Simulation summary

## O vacancy with added F near the interface of SiO2 on the polar faces of 4H-SiC (model 3), in a-SiO2 0.8 Å from interface 1, the Si-face 4H-SiC(0001)/a-SiO2 interface
HISS results
remark: one site in one model; the passivant doesn't stay bonded at the defect; its depth differs with its charge; the same calculation in HSE06 missed its lab check
thermodynamic transition level ε(+1/0) relative to the 4H-SiC valence band maximum: 1.57 eV